r2SCAN+rVV10 predicts that the etch step Cl(g) → Cl (on its neighbour Si), with none of the surface's bonds parted (the first reaction of Cl• near the C-Si back bond of (*Si)2(*SiCl)CCl; C in place of the reacting Si atom) on Si(100)-(2×1), with one Cl on each dimer atom (1.18 nm² cell) (remark: a structure isn't fully relaxed; its electronic state is in doubt; the etchant has already bound at the start; the saddle may be that of another motion) has a ΔZPE from the path's initial state to the transition state of -0.03 eV.
r2SCAN+rVV10 predicts that the reaction O-Cu(hfac)* + N2H4 → O-Cu(NHNH2)* + Hhfac (co-reactant's ligand exchange; following O-H* + Cu(hfac)2 → O-Cu(hfac)* + Hhfac; the grafted Cu is bonded to one O of the surface) on hydroxylated (101) surface of α-cristobalite SiO2, 4.9 OH nm⁻², all single silanols (1.63 nm² cell) has a zero-point vibrational energy (ZPVE) correction to the barrier height, measured from the adsorbed state of -0.21 eV, a ΔZPE of the transition state relative to the separated reactants of -0.08 eV, a ZPE shift of the initial-state adsorption energy (before reaction) of 0.12 eV and a ΔE_ZPE of the overall reaction, from separated reactants to separated products of 0.03 eV.
r2SCAN+rVV10 predicts that the etch step (*N)2SiF2 + HF(g) → (*N)SiF3 + *NH (HF breaking the Si-N back bond; once the site has reacted with 1 HF; the site also has a dative bond to *NH2) on β-Si3N4(0001) surface with 6.0 NH2 and 6.0 NH groups per nm² (1.50 nm² cell) has a ΔZPE of activation from the adsorbed state of -0.05 eV, a zero-point correction to the apparent activation barrier, measured from the separated reactants of 0.00 eV, a zero-point energy change upon adsorption prior to reaction of 0.05 eV and a ΔE_ZPE for the reaction, from isolated reactants to product of 0.13 eV.
r2SCAN+rVV10 gives the etch step *Ga + *OH + HBr(g) → *Ga-Br + H2O(g) (HBr turning OH into H2O) on GaN(0001) with every outermost Ga singly capped (OH:H2O = 3:1) (1.05 nm² cell) (remark: other bonds change too; the polar slab has an unscreened field; the saddle covers only a later part of the step; the saddle may be that of another motion; the surface is metastable, as it has a lower form) a ΔZPE from the path's initial state to the transition state of 0.01 eV and a zero-point correction to the apparent activation barrier, measured from the separated reactants of 0.14 eV.